Simulation summary

| Formula | Symmetry | System | Theory | Remark | Result |
|---|---|---|---|---|---|
| TiTaSi | I4/mmm | - | PBEsol+DMFT | - | largest long-lived d-shell local moment in the paramagnetic state 0.102 μ_B; maximum instantaneous local moment of a d shell 1.621 μ_B; quasi-particle mass in units of the bare band mass 1.096 |
| Co$_{6}$Rh | C2/m | +1% biaxial strain in the (001) plane | PBEsol+DMFT | - | largest long-lived d-shell local moment in the paramagnetic state 0.912 μ_B; maximum instantaneous local moment of a d shell 1.678 μ_B; quasi-particle mass in units of the bare band mass 2.456 |
| BaFeS2O8 | P-3m1 | +0.75% uniaxial strain along [0001] | PBEsol+DMFT | - | largest long-lived d-shell local moment in the paramagnetic state 3.871 μ_B; maximum instantaneous local moment of a d shell 3.889 μ_B |
| CrCaO$_{2}$ | P4/mmm | - | PBEsol+DMFT | not the ground state | largest long-lived d-shell local moment in the paramagnetic state 3.762 μ_B; maximum instantaneous local moment of a d shell 3.843 μ_B |
| Rh$_{3}$Cr | Pm$\bar{3}$m | +3.6% uniaxial strain along [111] | PBEsol+DMFT | - | largest long-lived d-shell local moment in the paramagnetic state 2.248 μ_B; maximum instantaneous local moment of a d shell 2.984 μ_B |
| MoVS$_{4}$ | C2/m | - | PBEsol+DMFT | - | largest long-lived d-shell local moment in the paramagnetic state 0.300 μ_B; maximum instantaneous local moment of a d shell 1.806 μ_B; quasi-particle mass in units of the bare band mass 1.249 |
| NiSi | Pmmn | - | PBEsol+DMFT | - | largest long-lived d-shell local moment in the paramagnetic state 0.000 μ_B; maximum instantaneous local moment of a d shell 0.968 μ_B; quasi-particle mass in units of the bare band mass 1.113 |
| InCu$_{2}$AuCo$_{2}$ | P3m1 | - | PBEsol+DMFT | - | largest long-lived d-shell local moment in the paramagnetic state 0.770 μ_B; maximum instantaneous local moment of a d shell 1.540 μ_B; quasi-particle mass in units of the bare band mass 2.429 |